monoclinic zirconium dioxide, substitutional Mo on the Zr site, charge +1, spin 1/2, about C1 symmetry, nucleus: O with 3 Zr at 2.17 to 2.29 Å, 1 Mo at 2.19 Å and 1 O at 2.43 Å, 2.19 Å from the atom with the most spin / r²SCAN on HSE06 geometries (remark: in a test radical the isotropic part was over 25% off the all-electron value) / isotropic ¹⁷O hyperfine coupling a -0.31 MHz / axial ¹⁷O hyperfine coupling b (A∥ = a + 2b) -2.32 MHz
monoclinic HfO2 in P21/c, La on Hf's site next to Nb on Hf's site, charge +2, spin 1, about C1 symmetry, nucleus: O with 2 Hf at 2.04 to 2.09 Å, 1 O at 2.09 Å and 1 La at 2.35 Å, 6.05 Å from the atom with the most spin / HSE06 / isotropic ¹⁷O hyperfine coupling a -29.4 MHz / axial ¹⁷O hyperfine coupling b (A∥ = a + 2b) -38.3 MHz / quadrupole coupling eQVzz/h of ¹⁷O -7.59 MHz / field-gradient asymmetry η 0.33 / net spin on the atom (in its Voronoi cell) 0.460 electrons / net s spin on the atom (in its PAW sphere) 0.010 electrons
alpha-aluminum oxide, complex of substitutional C on the Al site and substitutional Mg on the Al site, charge +3, spin 3/2, about C1 symmetry, nucleus: O with 4 Al at 1.88 to 2.07 Å, 4.46 Å from the atom with the most spin / HSE06 (remark: the ground state is unsure) / isotropic ¹⁷O hyperfine coupling a -10.4 MHz / axial ¹⁷O hyperfine coupling b (A∥ = a + 2b) -13.0 MHz / quadrupole coupling eQVzz/h of ¹⁷O -2.26 MHz / field-gradient asymmetry η 0.51 / net spin on the atom (in its Voronoi cell) 0.228 electrons / net s spin on the atom (in its PAW sphere) 0.006 electrons